According to LAK on r2SCAN geometries, an In atom (bonded to 5 O; 3.79 Å from the defect) at an O vacancy (charge +2; the missing O was bonded to 2 In and 1 Ga; nearest metals Ga at 1.7 Å, In at 2.5 Å, In at 2.7 Å, Zn at 3.1 Å and In at 3.4 Å) in InGaZnO4 in a low-density amorphous state at 4.75 g/cm³ (remark: such values missed their lab check, which had only other elements; a learned potential made the glass) has an indium-115 quadrupolar coupling C_Q of 196 MHz.